Computed values

oxygen vacancy (V_O) in amorphous indium zinc oxide with In:Zn = 1:3
functional: HSE06 + transition-state theory with r2SCAN prefactors
remark: a learned potential made the glass; not checked against measurements
sample-to-sample standard deviation of the diffusion activation energy, charge +2, 100–400 °C: 0.20 eV